{"compound": "Na2S3 (sodium trisulfide)", "space_group": "C2/c", "method": "HSE06, on the structure from r2SCAN+rVV10, of the electrons alone, at long wavelengths", "n (HSE06)": 2.036, "Δn (HSE06)": 0.539}